Computed values

When C16H8O8Th (C2/c) is calculated with r2SCAN+rVV10, the average Bader charge of Th is 2.99 e, the average Bader charge of H is 0.09 e, the average Bader charge of C is 0.41 e and the average Bader charge of O is -1.28 e.